Simulation summary

| compound | symmetry | case | method | remark | result |
|---|---|---|---|---|---|
| NbMoAl10 | R-3 | under uniaxial strain of -3% in the [0001] direction | PW91 | - | density of states within about 0.4 eV of the Fermi level 0.204 states/eV per atom |
| HfTaSi4 | Pmma | at the lattice parameters of TiTaSi4 | LDA | - | density of states within about 0.4 eV of the Fermi level 0.350 states/eV per atom |
| manganous oxide | I-4m2 | - | GGA-PBE | doubtful | density of states within about 0.4 eV of the Fermi level 0.070 states/eV per atom |
| Mn2FeTe3 | R32 | under biaxial strain of -1.5% in the (0001) plane | LDA | - | density of states within about 0.4 eV of the Fermi level 1.154 states/eV per atom; spin polarisation near the Fermi level -43.83 %; largest spin moment on one atom 3.413 μB |
| Ta3Ru2Rh2Co5 | Pmm2 | -1.5% biaxial strain in the (001) plane | GGA-PBE | - | density of states within about 0.4 eV of the Fermi level 0.989 states/eV per atom; energy relative to the unstrained cell 6.842 meV/atom; mean in-plane stress, positive in tension -5.557 GPa |
| GeSi3C3Sn | Pm | +1.5% uniaxial strain along [001], other dimensions held | r²SCAN | - | density of states within about 0.4 eV of the Fermi level 0.075 states/eV per atom; energy relative to the unstrained cell 3.058 meV/atom; uniaxial stress, positive in tension 4.701 GPa |
| Ti4Co7Ge6 | Im-3m | +2% uniaxial strain along [111] | GGA-PBE | doubtful | density of states within about 0.4 eV of the Fermi level 0.630 states/eV per atom |
| HfSi6C4Ge3 | R3m | - | LAK | - | density of states within about 0.4 eV of the Fermi level 0.220 states/eV per atom |
| Hf4Ti2C3N3 | Pm | +6.75% shear, axes [001] and [010] | TPSS | - | density of states within about 0.4 eV of the Fermi level 0.266 states/eV per atom |
| Ru6PdNiSi4 | Pm | under biaxial strain of -2.25% in the (001) plane | GGA-PBE | - | density of states within about 0.4 eV of the Fermi level 0.800 states/eV per atom; energy relative to the unstrained cell 12.63 meV/atom; mean in-plane stress, positive in tension -6.891 GPa |
| trivanadium tetrasulfide | P63/m | - | GGA-PBE | - | density of states within about 0.4 eV of the Fermi level 0.604 states/eV per atom |
| Cu3NiSb3As5 | Pm | - | r²SCAN | - | density of states within about 0.4 eV of the Fermi level 0.423 states/eV per atom |
| W2C | Pbcn | - | GGA-PBE | - | density of states within about 0.4 eV of the Fermi level 0.486 states/eV per atom |
| indium monoantimonide | P63/mmc | - | GGA-PBEsol | - | density of states within about 0.4 eV of the Fermi level 0.543 states/eV per atom; energy relative to the wurtzite structure 99.01 meV/atom |
| SnSi5C4Ge2 | Cm | - | GGA-PBEsol | - | density of states within about 0.4 eV of the Fermi level 0.137 states/eV per atom |
| PdCu7In4 | P-3m1 | - | r²SCAN | - | density of states within about 0.4 eV of the Fermi level 0.218 states/eV per atom |
| WCrO4 | Cmmm | under uniaxial strain of +1.5% in the [001] direction | LAK | - | density of states within about 0.4 eV of the Fermi level 0.163 states/eV per atom; largest spin moment on one atom 2.852 μB |
| Zr4S3Se5 | P3m1 | on the lattice of Pt4S3Se5 | GGA-PBE | - | density of states within about 0.4 eV of the Fermi level 0.157 states/eV per atom |
| Nb2MoReS8 | Pmm2 | under uniaxial strain of -0.8% in the [100] direction | GFN1-xTB (tight binding) | - | density of states within about 0.4 eV of the Fermi level 0.353 states/eV per atom; energy relative to the unstrained cell 0.376 meV/atom; uniaxial stress, positive in tension -1.071 GPa |
| siegenite (CoNi2S4) | - | under biaxial strain of +1% in the (100) plane | LDA | - | density of states within about 0.4 eV of the Fermi level 0.581 states/eV per atom; energy relative to the unstrained cell 2.089 meV/atom; mean in-plane stress, positive in tension 2.284 GPa |
| TaTi2Co8Ni | Pmm2 | - | GGA-PBE | - | density of states within about 0.4 eV of the Fermi level 0.972 states/eV per atom; spin polarisation near the Fermi level -56.42 %; largest spin moment on one atom 1.126 μB |
| PbZn2 | P63/mmc | - | TPSS | doubtful | density of states within about 0.4 eV of the Fermi level 0.309 states/eV per atom |
| Ti6C5 | C2/m | at the lattice parameters of Hf6C5 | r²SCAN | - | density of states within about 0.4 eV of the Fermi level 0.451 states/eV per atom |
| Mn3NiN | P-4m2 | - | GGA-PBE | - | density of states within about 0.4 eV of the Fermi level 0.821 states/eV per atom; largest spin moment on one atom 2.769 μB |
| Ga2AlN2P | P3m1 | under biaxial strain of +0.75% in the (0001) plane | r²SCAN | - | density of states within about 0.4 eV of the Fermi level 0.047 states/eV per atom; energy relative to the unstrained cell 1.412 meV/atom; mean in-plane stress, positive in tension 2.135 GPa |
| W2MoReS8 | P3m1 | under biaxial strain of -2.4% in the (0001) plane | PBE+D3(BJ) | - | density of states within about 0.4 eV of the Fermi level 0.217 states/eV per atom; energy relative to the unstrained cell 14.28 meV/atom; mean in-plane stress, positive in tension -5.950 GPa |
| TaV3O8 | Cmmm | - | GGA-PBE | - | density of states within about 0.4 eV of the Fermi level 0.445 states/eV per atom; spin polarisation near the Fermi level 96.61 %; largest spin moment on one atom 1.382 μB |
| Si11C | Pm | under biaxial strain of -0.5% in the (001) plane | GGA-PBEsol | - | density of states within about 0.4 eV of the Fermi level 0.074 states/eV per atom |
| Ni5CuSe6 | R-3 | - | rSCAN | - | density of states within about 0.4 eV of the Fermi level 0.666 states/eV per atom |
| one-dimensional long-period superstructure PdCu3 | P4/mmm | at 3 GPa | GGA-PBEsol | - | density of states within about 0.4 eV of the Fermi level 0.297 states/eV per atom |
| Y2Bi2AsCl | P3m1 | - | PBE+D3(BJ) | - | density of states within about 0.4 eV of the Fermi level 0.665 states/eV per atom |
| WNbAl10 | P312 | - | LDA | doubtful | density of states within about 0.4 eV of the Fermi level 0.292 states/eV per atom |